Calculated properties

magnesium rhodium germanide Mg2RhGe2 (space group C2/m, no. 12)
functional: DFT-r2SCAN
principal EFG component V_zz at the Rh site: -5.39 ×10²¹ V/m²
quadrupole asymmetry parameter for rhodium: 0.05